With transition-state theory on optB88-vdW//r2SCAN+rVV10, we obtain for the reaction BuSH → SBu* + H* (by S-H scission, opening one of the surface's Si-O bonds; BuSH = butanethiol) on amorphous SiO2 functionalized with 4.1 Si-CH3 groups per square nanometer (A = 1.45 nm², P = 10 Pa) (remark: r2SCAN+rVV10 missed its lab check on sticking probabilities; may include the release of crowding strain; one patch of a glass that a learned potential made; the product can fall back, so it assumes a further step that takes 1 s; the slab may have a lower form) a log10 of the net rate per site in s⁻¹, ignoring competing reactions (150 °C) of -12.7, a log10 of the net rate per site in s⁻¹, ignoring competing reactions (250 °C) of -13.0, a log10 of the net rate per site in s⁻¹, ignoring competing reactions (350 °C) of -13.2 and a log10 of the net rate per site in s⁻¹, ignoring competing reactions (450 °C) of -13.3. Calculations on one Sr atom on substrate-free graphene with a hexagonal six-atom vacancy whose 6 undercoordinated edge atoms are exchanged for O with r2SCAN+rVV10 (remark: not checked against measurements; the atom falls into the opening, which then holds it; leaving the opening costs more) yield a barrier to pass through the sheet from where it lands of 0.00 eV. With LDA, we obtain for Gd-substituted polar orthorhombic ZrO2 with Gd on 6.25% of cation sites and 1.56% of the O sites vacant to compensate it ((001) film, -1% biaxial strain, Zr30Gd2O63 SQS cell, homogeneous polarization switching via Pbcm with O crossing the cation planes) (remark: not checked against measurements) a switching barrier of 145.0 meV per formula unit, an energy of the reversed state relative to the start, with the dopants left in place of 15.9 meV per formula unit and a spontaneous polarization (half the charge switched along c) of 70.7 μC/cm². Calculations on a Zn atom (bonded to 5 O; to 4 O without the defect; 3.84 Å from the defect) at interstitial H (charge +1; as a hydroxyl; nearest metals In at 2.5 Å, Ga at 2.7 Å, In at 2.7 Å, In at 2.9 Å and Ga at 2.9 Å) in amorphous In-Ga-Zn-O (In:Ga:Zn = 2:1:2) with r²SCAN (remark: not checked against measurements; a learned potential made the glass; without the cell's charged background, about 0.2 eV higher per unit of positive charge; with the core hole its sign may differ) yield an initial-state Zn 1s binding-energy shift (relative to its element's mean in the defect-free film) of 0.23 eV and an initial-state Zn 1s binding-energy shift (relative to the same atom without the defect) of -0.01 eV. With RPBE, we obtain for grain-boundary B in bcc Mo, S3 (112)[1-10] symmetric tilt boundary (area per solute atom of 0.73 nm²) (remark: only its sign in r2SCAN was checked against measurements) a Rice-Wang change in the work of separation per solute atom (negative if embrittling) (solute at its most stable site on either fracture surface) of -0.80 eV. Calculations on polar orthorhombic (Pca21) HfO2 with Zr on 75% of the cation sites, with the dopants filling adjacent cation planes in turn, normal to the polar phase's a axis (stress-free, Zr24Hf8O64 cell, uniform polarization reversal through the tetragonal structure) with PBEsol (remark: the same calculation in r2SCAN+rVV10 missed its lab check; real films switch at far lower fields) yield an intrinsic coercive field from the path's steepest slope (forward) of 12.4 MV/cm and an intrinsic coercive field from the path's steepest slope (backward) of 12.4 MV/cm. Calculations on the gas-phase dissociative electron attachment e⁻ + InH2(NH2) → InH2⁻ + NH2 with B2GP-PLYP-D3(BJ)//ωB97X-D3(BJ) (remark: not checked against measurements) yield a thermochemical threshold energy at 0 K of 1.95 eV. Calculations on a free-standing (010) film of 6 cation layers cut from antipolar orthorhombic (Pbca) Hf0.5Zr0.5O2 (indexed on a 10.0 × 5.2 × 5.1 Å cell, Hf and Zr in alternate planes, bare) with r2SCAN on r2SCAN+rVV10 geometries (remark: not checked against measurements) yield a surface energy (mean of both faces) of 1.83 J/m², an energy relative to the bulk monoclinic (P21/c) phase of 522.8 meV per cation, an energy of the crystal that it was cut from relative to the bulk monoclinic (P21/c) phase of 40.9 meV per cation and a magnitude of the difference between its faces' vacuum levels of 0.90 eV. Calculations on Er on Sn's site in alpha-SnO [P4/nmm] (with the pure elements as reservoirs) with r2SCAN+rVV10 with HSE06 band edges (remark: an unsure finite-size correction; the guest's 4f shell is frozen; not checked against measurements) yield a formation energy with Fermi level in mid gap of -3.77 eV and a most stable charge with Fermi level in mid gap of 1 e. With transition-state theory on r2SCAN+rVV10, we obtain for the reaction Mo(PhEt)2 → C16H19Mo* + H* (by C-H scission, on the surface's metal atoms; Mo(PhEt)2 = bis(ethylbenzene)molybdenum) at a full inhibitor layer of trimethoxy(propyl)silane (bound by Si(nPr)(OMe)3 → SiC5H13O2* + CH3O*; 1.7 per nm²), less one molecule per cell, on bare TiN(100) (1.78 nm² cell, gas at 10 Pa) (remark: not checked against measurements; an unconfirmed saddle; its electronic state is in doubt; with estimated vibrations) a log10 of the net rate per site in s⁻¹, ignoring competing reactions (150 °C) of -3.6, a log10 of the net rate per site in s⁻¹, ignoring competing reactions (250 °C) of -3.3 and a log10 of the net rate per site in s⁻¹, ignoring competing reactions (350 °C) of -3.0. With r2SCAN-D4/SMD//B3LYP-D4 with no outer waters, we obtain for ligand exchange between [TiF5(OH)]²⁻ and HF in water (yielding [TiF6]²⁻ + H2O) (remark: not checked against measurements, and ωB97M-V/SMD's mean absolute error on binding constants is 8.1 log units) a log10 of the equilibrium constant at 25 °C of 11.5. Calculations on an ordered monolayer of the thiol C12H26S (R-SH → RS* + H*, R = dodecyl, H* on a surface anion) on bare (001)-oriented monoclinic WO3 surface (grafting density 3.69 molecules/nm², 2 per simulation cell) with rev-vdW-DF2 (remark: this kind of calculation missed its lab check; protons moved, so the layer isn't quite the equation's product) yield a monolayer thickness (from the uncoated surface's top atom to the molecules', not counting H) of 10.7 Å.